First-principles data

Ta$_{11}$Ir$_{4}$ (P4$_{2}$/mnm) by PBEsol => theoretical density 18.29 g/cm³, formation energy ΔE$_{cp}$ relative to the most competing phases 26 meV atom⁻¹, N(E$_{F}$) 0.62 per eV per atom
MnIn$_{24}$As$_{7}$Te$_{24}$ (P1) by r²SCAN+rVV10 => theoretical density 5.70 g/cm³, formation energy ΔE$_{cp}$ relative to the most competing phases 78 meV atom⁻¹, cohesive energy 2.99 eV/atom, N(E$_{F}$) 0.00 per eV per atom
rosiaite-type SrSb$_{2}$O$_{6}$ by r2SCAN => theoretical density 5.42 g/cm³, formation energy ΔE$_{cp}$ relative to the most competing phases -104 meV atom⁻¹, cohesive energy 4.74 eV/atom
MgZn2S3 (Cmc21) by r2SCAN => theoretical density 3.37 g/cm³, formation energy ΔE$_{cp}$ relative to the most competing phases 17 meV atom⁻¹, cohesive energy 3.45 eV/atom